When the reaction SiH3OC(CH3)(CHC(CH3)(O))* → SiH2OC(CH3)(CHC(CH3)(O))* + H* on Si-terminated CoSi2(111) is calculated with r2SCAN+rVV10//rev-vdW-DF2 (remark: not checked against measurements; a lower, chelated state may have been missed), the reaction energy (each species adsorbed separately) is -1.53 eV. We ran r2SCAN+rVV10//rev-vdW-DF2 on CH2CHCHCH2* dissociation to CH2CHCHCH* + H* at the (10-11) surface of ruthenium (remark: not checked against measurements) and found that its reaction energy (each species adsorbed separately) is -0.40 eV. When the reaction Mo(CO)3(cht·H)* + H2 → MoH(CO)3(cht·H)* + H* (with that H on an atom that held the fragment) on amorphous SiO2 with 4.1 OH per nm², carrying the product of O-H* + Mo(cht)(CO)3 → O-Mo(CO)3(cht·H)* (1.45 nm² surface unit cell) is calculated with r2SCAN+rVV10 (remark: not checked against measurements; a product has no bond to the surface, and might desorb; one patch of a glass that a learned potential made; other bonds change too; the reference surface relaxed to a lower form; the slab has a lower form), the reaction energy (from the separated reactants to the adsorbed products) is 0.09 eV. When SiH2Cl2* dissociation to SiH2Cl* + Cl* at the (321) surface of molybdenum is calculated with RPBE//rev-vdW-DF2 (remark: not checked against measurements), the reaction energy (each species adsorbed separately) is -3.41 eV. When the dissociation of SiHBr* into SiBr* and H* on Si-terminated hexagonal MoSi2(10-11) is calculated with optB88-vdW//rev-vdW-DF2 (remark: not checked against measurements), the reaction energy (each species adsorbed separately) is -0.37 eV. We ran RPBE//rev-vdW-DF2 on the reaction MoO(NH3)(OH)* → MoO2(NH3)* + H* on Mo/N-terminated β-Mo2N(001) (remark: this method puts whole depositions too far uphill) and found that its reaction energy (each species adsorbed separately) is -0.58 eV. When the ligand transfer O* + SiF4 → O-SiF3* + F*, which hands F to a top In atom (originally bonded to 5 O) on In2O3 (bixbyite), (111) surface, no adsorbates (surface unit cell of 1.78 nm²) is calculated with r2SCAN+rVV10 (remark: not checked against measurements; the ligand ends on another atom), the reaction energy (from the separated reactants to the product) is -1.60 eV. We ran rev-vdW-DF2 on the dissociation of adsorbed cyclo[C(CH3)(SiI2)CHCHCHCH] into adsorbed MeCp and SiI2 on the Si-terminated (011) surface of PtSi (lattice parameters b < a < c) (remark: not checked against measurements) and found that its reaction energy (each species adsorbed separately) is 0.33 eV. When the reaction SiH2Cl* → SiH2* + Cl* on Si-terminated MnP-type RhSi(011) (axes b < a < c) is calculated with RPBE//rev-vdW-DF2 (remark: not checked against measurements), the reaction energy (each species adsorbed separately) is -0.21 eV. When *HCN → *CH + *N on C54-TiSi2(111) (Si-terminated) is calculated with RPBE//rev-vdW-DF2 (remark: not checked against measurements), the reaction energy (each species adsorbed separately) is -0.80 eV. We ran optB88-vdW//rev-vdW-DF2 on the reaction tmeda* → CH3N(CH3)CH2CHN(CH3)CH3* + H* on Al/Ni-terminated NiAl(110) (tmeda: tetramethylethylenediamine) (remark: not checked against measurements) and found that its reaction energy (each species adsorbed separately) is 0.34 eV. We ran r2SCAN+rVV10 on the etch step (*N)2GeF2 + HCl(g) → (*N)GeClF2 + *NH (HCl breaking the Ge-N back bond; once the site has reacted with 1 HF; Ge in place of the reacting Si atom; the site also has a dative bond to *NH2) on β-Si3N4(0001) with 6.0 × 10¹⁴ NH2/cm² and 6.0 × 10¹⁴ NH/cm² (1.50 nm² supercell) (remark: not checked against measurements; other bonds change too) and found that its reaction energy (from the separated reactants to the product, at the best site found) is -0.90 eV. We ran r2SCAN+rVV10 on the reaction GeH3* → GeH2* + H* (decomposition of an adsorbed fragment; the group's H moves to a surface Si atom that is three or more bonds from its site, and its Ge atom bonds to a surface Si atom that is two bonds from its site) at the two atoms of one dimer (Ge-GeH3 and Ge-H) on otherwise clean Si(001)-2×1 (2.36 nm² cell) (remark: not checked against measurements; a bare dimer is flat rather than buckled in some state) and found that its reaction energy is -0.88 eV and its reaction energy (to the product, at the best site found) is -1.07 eV. When the reaction H* + H* → H2(g) (recombinative desorption) at the two atoms of one dimer (Ge-H and Ge-H) on H-covered Ge(001)-2×1, strained by −3.0% in its plane (2.41 nm² cell) is calculated with rev-vdW-DF2//r2SCAN+rVV10 (remark: not checked against measurements), the reaction energy (to the separated products) is 0.94 eV, the reaction energy (to the adsorbed products, before desorption) is 0.88 eV and the desorption energy of the gaseous product is 0.06 eV. We ran optB88-vdW//r2SCAN+rVV10 on the reaction RuCp2 → C10H9Ru* + H* (by C-H scission; RuCp2 = bis(cyclopentadienyl)ruthenium) at a full inhibitor layer of butylphosphonic acid (bound by BuPO3H2 → PC4H10O3* + ½ H2; 5.4 per nm²), less one molecule per cell, on bare Cu(111) (1.48 nm² cell) (remark: not checked against measurements; the inhibitors move aside, over an unknown barrier; the reference layer relaxed to a lower form) and found that its reaction energy (from the separated reactants to the adsorbed products) is 2.89 eV. When the reaction Si(CH3)3* → Si(CH3)2* + CH3* on Ir(111) is calculated with rev-vdW-DF2 (remark: not checked against measurements), the reaction energy (each species adsorbed separately) is -0.51 eV. We ran RPBE//rev-vdW-DF2 on C2H4* → 2 CH2* on Si-terminated Mo3Si(110) (remark: not checked against measurements) and found that its reaction energy (each species adsorbed separately) is 0.29 eV. We ran rev-vdW-DF2//r2SCAN+rVV10 on the reaction O-H* + MoO2Cl2 → O-MoO2Cl* + HCl at a full inhibitor layer of butanethiol (bound by BuSH + OH* → C4H9S* + H2O; 3.3 per nm²) on amorphous HfO2 with 6.7 OH/nm² (1.19 nm² surface unit cell) (remark: not checked against measurements; one patch of a glass that a learned potential made) and found that its reaction energy (from the separated reactants to the adsorbed products) is -0.38 eV and its reaction energy (from the separated reactants to the separated products) is -0.13 eV. We ran RPBE//rev-vdW-DF2 on CH3C(CH)NC* dissociation into CH3CCH* and CN* on the Ni/Si-terminated NiSi(111) surface (remark: not checked against measurements; the surface itself rearranges) and found that its reaction energy (each species adsorbed separately) is -0.88 eV. We ran rev-vdW-DF2//r2SCAN+rVV10 on the reaction BuNH2 → C4H10N* + H* (by C-H scission; BuNH2 = butylamine) on clean (110) facet of W (1.13 nm² surface unit cell) (remark: not checked against measurements) and found that its reaction energy (from the separated reactants to the adsorbed products, with the surface annealed) is -2.06 eV. We ran RPBE//rev-vdW-DF2 on the reaction CH3OH* → CH2OH* + H* on Rh(111) precovered with 3.0 CH2CHCH2 per nm² (1.01 nm² cell) (remark: not checked against measurements) and found that its reaction energy (each species adsorbed separately) is 0.46 eV. When the reaction Be (adatom) + Al (top layer) → Be (top layer) + Al (adatom) (an adatom's exchange into the top layer) on clean AlN(10-10) (1.23 nm² cell) is calculated with ωB97M-V//r2SCAN+rVV10 (remark: not checked against measurements), the reaction energy is -0.74 eV. We ran optB88-vdW//rev-vdW-DF2 on the reaction AlH3(N(CH3)3)* → AlH3* + N(CH3)3* on Al-terminated RuAl(100) (remark: this method puts whole depositions too far uphill) and found that its reaction energy (each species adsorbed separately) is 0.09 eV. When NHN* → N2* + H* on N/Ti-terminated TiN(100) is calculated with r2SCAN+rVV10//rev-vdW-DF2 (remark: not checked against measurements), the reaction energy (each species adsorbed separately) is -0.47 eV. When loss of one Cl atom from adsorbed AlH2Cl to the surface, forming AlH2* and Cl*, on Al-terminated Al3Ti(110) is calculated with r2SCAN+rVV10//rev-vdW-DF2 (remark: this method puts whole depositions too far uphill), the reaction energy (each species adsorbed separately) is 0.37 eV. When the reaction O-H* + CoCp(CO)2 → O-Co(CO)2* + CpH (CoCp(CO)2 = dicarbonyl(cyclopentadienyl)cobalt) on amorphous Al2O3 with 7.2 OH/nm² (1.11 nm² surface unit cell) is calculated with rev-vdW-DF2//r2SCAN+rVV10 (remark: not checked against measurements; one patch of a glass that a learned potential made; the slab has a lower form), the reaction energy (from the separated reactants to the adsorbed products) is -0.05 eV, the reaction energy (from the separated reactants to the separated products) is 0.29 eV and the desorption energy of the gaseous product is 0.34 eV. We ran HSE06-D3(BJ)//r2SCAN+rVV10 on the reaction O-H* + SiCl4 → O-SiCl3* + HCl (first ligand exchange) on hydroxylated anatase TiO2(001) surface with a terminal OH density of 4.7 nm⁻² (surface cell area 1.28 nm²) (remark: not checked against measurements) and found that its reaction energy (from the separated reactants to the separated products) is -0.60 eV, its reaction energy (from the separated reactants to the adsorbed products, before desorption) is -0.97 eV and its desorption energy of the gaseous product is 0.37 eV. We ran r2SCAN+rVV10//rev-vdW-DF2 on loss of one Cl atom from adsorbed SiCl2I to the surface, forming SiClI* and Cl*, on Si-terminated NiSi2(111) (remark: not checked against measurements) and found that its reaction energy (each species adsorbed separately) is 0.05 eV. When the reaction O-H* + ZnEt2 → O-ZnEt* + C2H6 (first ligand exchange) on hydroxylated wurtzite ZnO(0001), with 5.6 bridging OH per nm² (1.08 nm² cell) is calculated with ωB97M-V//r2SCAN+rVV10 (remark: not checked against measurements; other bonds change too; the polar slab has an unscreened field), the reaction energy (from the separated reactants to the separated products) is -1.36 eV and the desorption energy of the gaseous product is 0.44 eV. We ran rev-vdW-DF2 on SiHCl(ads) → SiH(ads) + Cl(ads) on HfSi(210) (Si termination, b < c < a setting) (remark: not checked against measurements) and found that its reaction energy (each species adsorbed separately) is -0.16 eV. When the elementary step SiCl3OH* → SiCl2OH* + Cl* on the Ru/Si-terminated (110) surface of RuSi in the CsCl structure type is calculated with optB88-vdW//rev-vdW-DF2 (remark: not checked against measurements), the reaction energy (each species adsorbed separately) is -0.78 eV. We ran rev-vdW-DF2 on the reaction TaCp(NH)(CO)* → TaCp(CO)* + NH* on N-terminated ε-TaN(10-11) (remark: this method puts whole depositions too far uphill) and found that its reaction energy (each species adsorbed separately) is -0.57 eV.